According to r2SCAN, K2CoO3 [Cmcm] has a B0 of 62 GPa.
According to r2SCAN+rVV10, Sr2AuHgGeAs [Pmma] has a B0 of 57 GPa.
At the PBEsol level, TiMo4Fe3 [R-3m] shows a B0 of 236 GPa.
At the r2SCAN level, AlSiO2N [Cc] shows a B0 of 139 GPa.
At the r2SCAN level, CeMnFeB6 [Pmmm] shows a B0 of 212 GPa.
According to r2SCAN, Sc3Hf4N8 [C2/m] has a B0 of 221 GPa.
According to r2SCAN, AgCu2AsS4 [I-4] has a B0 of 73 GPa.
At the r2SCAN level, Cu13CrGe3S16 [P-43n] shows a B0 of 83 GPa.
At the r2SCAN+rVV10 level, Sc2Ge2TeF13 [P2_1/c] shows a B0 of 60 GPa.
At the r2SCAN level, cubic SrF2 [Fm-3m] shows a B0 of 74 GPa. Experiment gives it a bulk modulus of 74 GPa.
At the r2SCAN level, FeCoSi [P-62m] shows a B0 of 204 GPa.
At the r2SCAN level, V2NiPtSi2 [Pmn2_1] shows a B0 of 178 GPa.